Calculated properties

* NiSi(010) without adsorbates, in the Pnma convention that takes b as the shortest axis, reaction HfCl4 → HfCl3* + Cl* at a full inhibitor layer of butanethiol (bound by BuSH → C4H9S* + H*; 4.4 per nm²), slab cell with a surface area of 1.13 nm²: rev-vdW-DF2//r²SCAN+rVV10 (remark: not checked against measurements; from a constrained structure, not a true saddle; the slab has a lower form) transition-state energy relative to the separated reactants 0.43 eV, ΔE‡ (from the adsorbed state) 0.98 eV, shift of the transition-state energy by the inhibitor, inhibited less uninhibited surface, each at its best site 1.74 eV
* isolated neutral He–Ne diatomic system, lowest-energy electronic solution found, classical scattering integral over the repulsive part of the pair potential, He impact on Ne at rest, energy as E_lab: scalar-relativistic r²SCAN (remark: this method missed its lab check on noble gases' repulsion below 80 eV) S_n at 120 eV 26.6 eV Å², S_n at 360 eV 30.9 eV Å², S_n at 1198 eV 33.5 eV Å², S_n at 3595 eV 27.7 eV Å²
* low-density amorphous structure of InGaZnO₄ at 5.24 grams per cubic centimetre, O atom (bonded to 2 Ga and 1 Zn; 2.91 Å from the defect) at an O vacancy (charge 0; the missing O was bonded to 2 Ga and 1 Zn; nearest metals Ga at 1.5 Å, Ga at 1.6 Å, Zn at 1.9 Å, Zn at 3.1 Å and Ga at 3.7 Å): r²SCAN (remark: such values missed their lab check; a learned potential made the glass) ¹⁷O C_Q 5.46 MHz, EFG asymmetry parameter η 0.52
* adlayer of MoCp on Mo(110), lateral cell area: 1.75 nm²: rev-vdW-DF2 work function at a coverage of 3.4 per nm² 3.53 eV, q_Bader per adsorbate (average, 3.4 nm⁻²) -0.50 e, work function at a coverage of 4.0 per nm² 3.58 eV, q_Bader per adsorbate (average, 4.0 nm⁻²) -0.44 e
* gas-phase dissociative ionization e⁻ + CH3CF=CH2 → CH2=CF⁺ + CH3 + 2 e⁻, parent molecule: 2-fluoropropene: CCSD(T)//ωB97X-D3(BJ) thermochemical threshold at 0 K 13.34 eV
* the reaction cyclo[CCHCHCHCHCH]* → cyclo[CCCHCHCHCH]* + H* on Ru(10-15): r²SCAN+rVV10//rev-vdW-DF2 (remark: the same calculation in rev-vdW-DF2 missed its lab check) E_a from the adsorbed reactant 0.84 eV
* gas-phase reaction Si(OCH3)3(CH2CH2CH3) + Si(O)(OSiH3)3 → Si(OCH3)3(CHCH2CH3) + Si(OH)(OSiH3)3, second reactant: a molecular model of a non-bridging oxygen, which is an Si-O radical; surface modeled: silica: ωB97M-V//ωB97X-D3(BJ) (remark: not checked against measurements) H(products) − H(reactants) at 298 K -101.3 kJ/mol, reaction free energy ΔG at 100 °C and 1 bar -102.9 kJ/mol, reaction free energy ΔG at 200 °C and 1 bar -103.4 kJ/mol, reaction free energy ΔG at 300 °C and 1 bar -104.1 kJ/mol, reaction free energy ΔG at 400 °C and 1 bar -104.8 kJ/mol
* (101) surface of α-cristobalite SiO₂ with a single-silanol density of 4.9 nm⁻², C atom (in C6H18N3Si; bonded to 3 H and N; one of 6 alike) of the adsorbed product of the step O-H* + SiH(NMe2)3 → O-Si(NMe2)3* + H2, θ = 0.61 nm⁻²: r²SCAN ΔSCF on r²SCAN+rVV10 geometries (remark: its lab check passed, but had no case like this; the product may have lower forms) BE(C 1s) relative to E_vac of the surface prior to adsorption (single-line experimental calibration) 291.18 eV